Calculated properties

* Si-I, complex of O at an interstitial site and O at an interstitial site, charge 0: r2SCAN meta-GGA (remark: such values missed their lab check; one k-point can split like atoms by about 0.3 eV; the frozen core may make Si's shifts 10 to 20% too large) Si 2p BE(defective) − BE(pristine), initial state only, 2-atom mean for the lower-valued of 2 kinds of site at 4.0 Å from the defect centre -0.16 eV, initial-state Si 2p core-level binding energy shift relative to the pristine crystal, averaged over 2 atoms at 4.0 Å from the defect center (higher value of 2 inequivalent site types at that distance) 0.04 eV, initial-state Si 2p core-level binding-energy shift relative to the perfect crystal, averaged over 2 atoms 4.3 Å from the defect center 0.02 eV, initial-state Si 2p BE shift vs. pristine bulk (one atom, 4.4 Å from defect center) -0.04 eV, initial-state Si 2p BE shift vs. pristine bulk (one atom, 5.6 Å from defect center) -0.23 eV